Calculated properties

Compound	Space group	System	Method	Result
(010)-oriented Sc6IrAg5 surface	Cmmm, orthorhombic	7.1 Å thick	MVS	electron work function 3.73 eV
Ga2Te5	I4/m, tetragonal	Pb_Ga, 1 in every 16 substituted	SCAN+rVV10	total spin magnetic moment of the cell 1 Bohr magnetons; largest local spin magnetic moment μ_spin 0.120 Bohr magnetons
Ti2V2CN3	R-3m	(11-20) surface, 4.4 Å film	LDA	DOS near EF (about ±0.2 eV) 0.626 states/eV per atom
MnCo3Al2	P4/mmm	-	PET-OMat-S (machine-learned potential)	lowest zone-centre optic mode frequency (negative when imaginary) 153.4 1/cm